[r2SCAN] tetragonal CuTl3As2Se2 in P-4m2, on the lattice of CuIn3As2Se2: mean nearest-neighbor separation = 2.548 Å, average distance from the Tl site to its 4 nearest neighbors = 2.655 Å
[r2SCAN+rVV10] MgZn3S2Se2 in R3m: formation energy per atom = -1.08 eV/atom
[N12-SX] rhombohedral YInSTe in R3m: average volume per atom = 31.1 Å3/atom
[LDA (VWN)+SOC] VTa2Mo in P4/mmm: density of electronic states g(E) within roughly 0.2 eV on either side of the Fermi level = 1.194 states/eV per atom, avg. Fermi velocity v_F = 4.551 10⁵ m/s
[LDA] monoclinic Zr4CO3 in P2/m: density of electronic states g(E) within roughly 0.2 eV on either side of the Fermi level = 0.340 states/eV per atom
[HISS] rhombohedral Ga5P3Sb2 in R3m, +2% biaxial strain in the (11-20) plane: calculated energy gap = 0.39 eV
[r2SCAN] monoclinic HfTiGeSi3 in C2: average volume per atom = 15.5 Å3/atom
[SCAN+rVV10] LaHgBiO in P4/nmm: density of electronic states g(E) within roughly 0.2 eV on either side of the Fermi level = 0.120 states/eV per atom
[r2SCAN] tetragonal Hf2PdIn in P4/mmm: ρ(300 K) = 33.7 μΩ·cm
[r2SCAN] orthorhombic Ti2VGe6 in C222: theoretical density = 7.022 g/cc, mean nearest-neighbor separation = 2.624 Å, lattice constant a = 4.859 Å, lattice parameter b = 8.455 Å, c-axis lattice parameter = 6.705 Å, average distance from the V site to its 10 nearest neighbors = 2.734 Å
[HSE06] tetragonal MgCu2SnTe4 in P-42m: calculated energy gap = 0.00 eV
[rev-vdW-DF2] monoclinic In2SeS in Cm, +1% uniaxial strain along [010]: strain energy E_s = 0.404 meV per atom, axial stress under uniaxial loading (tensile positive) = 0.516 GPa